With SCAN+rVV10, we obtain for the point defect Si<sub>P</sub> in GaBP<sub>2</sub> (P-4m2) (1 in 16) (remark: doubtful: the moment doesn't fit the electron count, so bands are partly filled on this k-mesh) a total spin moment per cell of 0.556 μB and a maximum site-projected spin moment of 0.062 μB.
Calculations on the point defect Co<sub>Al</sub> in chalcopyrite LiAlTe<sub>2</sub> (1 in 10) with vdW-DF-cx (remark: doubtful: the moment doesn't fit the electron count, so bands are partly filled on this k-mesh) yield a total spin moment per cell of 3.844 μB and a maximum site-projected spin moment of 2.270 μB.
Calculations on the point defect C<sub>N</sub> in H<sub>4</sub>MnAs<sub>3</sub>NS<sub>6</sub> (R3) (1 in 4) with r²SCAN yield a total spin moment per cell of 19 μB and a maximum site-projected spin moment of 4.434 μB.
Calculations on the neutral point defect V<sub>Gd</sub> in CsGdS<sub>2</sub> (R-3m) (28-atom cell) with r²SCAN yield a total spin moment per cell of 44.97 μB and a maximum site-projected spin moment of 6.992 μB.
With DFT-LDA, we obtain for the neutral point defect V<sub>N</sub> (site 1 of 5) in ordered In<sub>0.8</sub>Ga<sub>0.2</sub>N (R3m) (30-atom cell) (remark: doubtful) a total spin moment per cell of 0.000 μB and a maximum site-projected spin moment of 0.000 μB.
Calculations on the neutral point defect V<sub>Sn</sub> in Ca<sub>6</sub>Sn<sub>2</sub>O (Fm-3m) (36-atom cell) with r²SCAN (remark: doubtful: the moment doesn't fit the electron count, so bands are partly filled on this k-mesh) yield a total spin moment per cell of 1.5 μB and a maximum site-projected spin moment of 0.021 μB.
Calculations on the point defect Mn<sub>Cd</sub> in CdCN<sub>2</sub> (R-3m) (12.5% Mn) with r²SCAN yield a total spin moment per cell of 5 μB and a maximum site-projected spin moment of 4.421 μB.
Calculations on Cd substituting for Na in Na2Ba2UO2S4 (P-1) (25% Cd) with r²SCAN yield a total spin moment per cell of 1 μB and a maximum site-projected spin moment of 0.838 μB.
With r2SCAN+rVV10, we obtain for the point defect Li<sub>Bi</sub> in rhombohedral BiFeO<sub>3</sub> (1 in 8) a total spin moment per cell of 2 μB and a maximum site-projected spin moment of 3.871 μB.
Calculations on the neutral point defect V<sub>Sn</sub> in ordered Cd<sub>0.5</sub>Zn<sub>1.5</sub>SnO<sub>4</sub> (R-3m) (28-atom cell) with vdW-DF-C09 yield a total spin moment per cell of 4 μB and a maximum site-projected spin moment of 0.745 μB.
Calculations on the neutral point defect H<sub>i</sub> in Mo<sub>3</sub>VS<sub>6</sub>Se<sub>2</sub> (P-6m2) (36-atom cell) with r2SCAN+rVV10 yield a total spin moment per cell of 1.975 μB and a maximum site-projected spin moment of 0.556 μB.
With HLE17, we obtain for a neutral Cu interstitial in BaInVF6 (P3m1) (27-atom cell) a total spin moment per cell of 7 μB and a maximum site-projected spin moment of 2.245 μB.
With r²SCAN, we obtain for the point defect Cd<sub>La</sub> (site 2 of 2) in α-La<sub>2</sub>W<sub>2</sub>O<sub>9</sub> (1 in 4) a total spin moment per cell of 1 μB and a maximum site-projected spin moment of 0.475 μB.
Calculations on the point defect Ni<sub>Co</sub> in Cr<sub>2</sub>CoGaO<sub>6</sub> (R3) (25% Ni) with PBEsol+U yield a total spin moment per cell of 25 μB and a maximum site-projected spin moment of 2.433 μB.
Calculations on the neutral point defect V<sub>Y</sub> in YMnGeO<sub>5</sub> (P-1) (32-atom cell) with mBEEF yield a total spin moment per cell of 1 μB and a maximum site-projected spin moment of 3.302 μB.
Calculations on the point defect S<sub>Br</sub> (3-fold site) in NaIBr<sub>3</sub> (P-1) (1 in 18) with r²SCAN yield a total spin moment per cell of 1 μB and a maximum site-projected spin moment of 0.337 μB.
Calculations on the point defect Ge<sub>Ta</sub> in β-Li<sub>3</sub>TaO<sub>4</sub> (C2/c) (1 in 4) with vdW-DF2 yield a total spin moment per cell of 1 μB and a maximum site-projected spin moment of 0.383 μB.
Calculations on the neutral point defect V<sub>Bi</sub> in Bi<sub>2</sub>FeAlO<sub>6</sub> (R-3) (40-atom cell) with r2SCAN+rVV10 (remark: not the ground state) yield a total spin moment per cell of 17 μB and a maximum site-projected spin moment of 3.857 μB.
With mTASK, we obtain for a neutral S vacancy (site 2 of 2) in CsScS2 (R3m) (28-atom cell) a total spin moment per cell of 2 μB and a maximum site-projected spin moment of 0.228 μB.
Calculations on the point defect Hf<sub>Y</sub> in La<sub>2</sub>Y<sub>2</sub>Lu<sub>2</sub>O<sub>9</sub> (P-3m1) (1 in 6) with GGA-PBEsol (remark: doubtful: the cell isn't fully relaxed) yield a total spin moment per cell of 0.882 μB and a maximum site-projected spin moment of 0.059 μB.
With GGA-PBEsol, we obtain for the neutral point defect Sc<sub>In</sub> (site 2 of 2) in RbScIn<sub>2</sub>Cl<sub>6</sub> (R3) (40-atom cell) a total spin moment per cell of 2 μB and a maximum site-projected spin moment of 0.509 μB.
Calculations on the neutral point defect V<sub>Sr</sub> in Sr<sub>2</sub>FeNbO<sub>6</sub> (P2<sub>1</sub>/c) (40-atom cell) with PBEsol+U (remark: not the ground state; doubtful) yield a total spin moment per cell of 18 μB and a maximum site-projected spin moment of 3.875 μB.
Calculations on Cr substituting for Pt (site 2 of 2) in HfSnPt2Se8 (P2/m) (1 in 4) with rVV10 (remark: doubtful: the moment doesn't fit the electron count, so bands are partly filled on this k-mesh) yield a total spin moment per cell of 2.668 μB and a maximum site-projected spin moment of 2.802 μB.
Calculations on the point defect As<sub>Te</sub> (site 3 of 6) in MgCd<sub>2</sub>Zn<sub>3</sub>Te<sub>6</sub> (Pmm2) (1 in 12) with r²SCAN (remark: doubtful) yield a total spin moment per cell of 0.407 μB and a maximum site-projected spin moment of 0.065 μB.